Simulation summary

Within PBE+D3(BJ), SnMoSeS3 (space group Pm) (remark: doubtful: the cell and its end members may not have kept one structure) is found to have a mixing enthalpy with respect to P21/m SnMoSe4 and P21/m SnMoS4 of -5.149 meV per atom. Within revPBE, SnMoSe2S2 (space group No. 6) (remark: doubtful: it includes the strain energy of another functional's geometry) is found to have a mixing enthalpy with respect to P21/m SnMoSe4 and P21/m SnMoS4 of 2.217 meV per atom.